DFT results

| Crystal | System | Theory | Remark | N_contacts/A for O(film)–C(electrode) [per nm²] | Shortest distance from a film oxygen atom to an electrode carbon atom [Å] | Interatomic distance averaged over O(film)···C(electrode) contacts [Å] | N_contacts/A for Hf(film)–C(electrode) [per nm²] | Shortest distance from a film hafnium atom to an electrode carbon atom [Å] | Interatomic distance averaged over Hf(film)···C(electrode) contacts [Å] |
|---|---|---|---|---|---|---|---|---|---|
| a shorted capacitor of polar (Pca21) HfO2 (001) between C-ended TaC(111) electrodes | 8 cation planes thick, rock-salt TaC strained to fit the film, single domain, polarization counted from cubic fluorite, at the interface that the polarization points toward | r2SCAN+rVV10 | not checked against measurements; an electrode reconstructed; an interface reacted; the film reconstructed here | 3.8 | 1.36 | 1.38 | 16.6 | 2.24 | 2.45 |